Calculated properties

compound, space group, system, functional, remark, result, observed
ScB4P5, "I-4, tetragonal", -, HSE, -, calculated bandgap energy 1.82 eV, -
MoNbAs4, "P2/m, monoclinic", -, HSE12s, -, volume per atom 17.1 Å3/atom, -
Al6PtCo, "P-6m2, hexagonal", -, MACE-MPA-0 (machine-learned potential), -, volume per atom 14.9 Å3/atom, -
Zn3SeTe2, "C222, orthorhombic", -, LC-ωPBE, -, volume per atom 23.0 Å3/atom, -
yttrium monoselenide, "Pm-3m, cubic", -, optB86b-vdW, without LO-TO splitting, top zone-centre optical mode 141 cm^-1, -
PbCoIrMn, "F-43m, cubic", in the MnIrCoGe lattice, MS0, -, magnetization M 1.25 μB/atom, -
CrPt4Ni3, I4/mmm, -1.2% uniaxial strain along [001], r²SCAN, doubtful, volume per atom 13.3 Å3/atom, -
TiHfSr3O7, "I4mm, tetragonal", -, GGA-PBEsol, -, formation enthalpy -3.29 eV per atom, -
Be2F3I, "Cm, monoclinic", +1.5% uniaxial deformation along [010], HSE06+D3, -, volume per atom 20.3 Å3/atom, -
cesium tetraiodozincate, "P21/m, monoclinic", in the Cs2CdI4 lattice, HSE, -, calculated minimum direct band gap 4.307 eV, -
HfTaSi4C6, Cm, -, GGA-PBEsol, -, reflectance R at λ = 589 nm 29.77 %; index of refraction at 589 nm 3.330; extinction coefficient κ (λ = 589 nm) 0.465; index of refraction at 193 nm 2.176; extinction coefficient κ (λ = 193 nm) 1.595, -
CeZnIn, P63/mmc, "+2.25% biaxial strain in the (11-20) plane, other dimensions held", GGA-PBEsol, doubtful, electronic DOS in a window of about ±0.2 eV centered on the Fermi energy 2.462 states/eV per atom; E_strained − E_unstrained 9.770 meV atom⁻¹, -
Pd2Ta2GeSi, "Pmc21, orthorhombic", -, HSE, -, volume per atom 15.3 Å3/atom, -
NiCo2Fe5, "R3m, rhombohedral", -, HISS, -, calculated bandgap energy 0.00 eV, -
Co2Ni2Ru3, "R-3m, rhombohedral", -, GGA-PBEsol, -, electronic DOS in a window of about ±0.2 eV centered on the Fermi energy 1.282 states/eV per atom; DOS spin polarization near EF -43.07 %; largest atomic spin magnetic moment 1.571 μ_B, -
KRbH2S2O6, "P1, triclinic", -3% uniaxial deformation along [001], r²SCAN, -, E_strained − E_unstrained 1.525 meV atom⁻¹; uniaxial stress (tension positive) -0.947 GPa, -
Sn2CaSe3, "P-3m1, trigonal", -, HSE, -, calculated minimum direct band gap 0.780 eV; median optical transition energy E_med 3.531 eV, -
Hf6C2B, "P-31m, trigonal", P-31m atomic arrangement with 33% mixed pairs, r²SCAN, -, volume per atom 16.9 Å3/atom, -
CrCs2ClBr5, "I4mm, tetragonal", ε_biax = +2.4% in the (001) plane, PET-OMat-S (machine-learned potential), -, E_strained − E_unstrained 0.765 meV atom⁻¹; mean biaxial stress (tension positive) 0.135 GPa, -
sulphur, "Cmcm, orthorhombic", -, HSE06+D3, -, calculated minimum direct band gap 2.057 eV; directionally averaged hole effective mass (harmonic mean) 1.396 mₑ, -
KCsH2Cl4, "I422, tetragonal", in the CsKH2Br4 lattice, HSE06+BSE, -, ground-state direct-exciton binding energy 1.248 eV; energy of the first bright exciton 4.970 eV; refractive index at λ = 589 nm from the Bethe–Salpeter equation 1.684, -
K2GeF6, P-3m1, +1.2% biaxial strain in the (0001) plane, mBJ, -, calculated minimum direct band gap 9.349 eV, -
NbTa3O6, "P-1, triclinic", -2.4% uniaxial deformation along [100], r²SCAN, -, directionally averaged hole effective mass (harmonic mean) 1.330 mₑ; E_strained − E_unstrained 6.748 meV atom⁻¹; uniaxial stress (tension positive) -6.383 GPa, -
Ga4Ni2LuDy, "Amm2, orthorhombic", -, HSE, not the ground state, calculated bandgap energy 0.00 eV, -
KNaCdSnS4, C2, -, GGA-PBEsol, -, CBM effective mass 0.28 mₑ, -
C4H8N10O8, "P-1, triclinic", -, rVV10, without LO-TO splitting, top zone-centre optical mode 3344 cm^-1, -
titanium orthosilicate, "Cmmm, orthorhombic", in the GeSiO4 lattice, HSE, -, calculated bandgap energy 2.76 eV, -
cubic barium titanium oxide, -, -, revTPSS, -, calculated minimum direct band gap 1.977 eV, "band gap 3.41 eV (thermal gap from high-temperature equilibrium conductivity (above 600 C), conductivity minimum vs PO2)"
Ce2FeGe4, Amm2, +2% uniaxial strain along [100], r²SCAN, -, electronic DOS in a window of about ±0.2 eV centered on the Fermi energy 1.081 states/eV per atom; DOS spin polarization near EF 22.44 %; largest atomic spin magnetic moment 1.838 μ_B, -
TiSOCl6, "P-1, triclinic", ε_biax = -3% in the (001) plane, HSE06+D3(BJ), -, calculated minimum direct band gap 3.666 eV, -
Zn2Mg2S3Te, "Pmmm, orthorhombic", -, r²SCAN, -, volume per atom 18.9 Å3/atom, -
Sn2Mn2Ca, "I4/mmm, tetragonal", -, r²SCAN, not the ground state, electronic DOS in a window of about ±0.2 eV centered on the Fermi energy 0.631 states/eV per atom; DOS spin polarization near EF -32.19 %; largest atomic spin magnetic moment 3.689 μ_B, -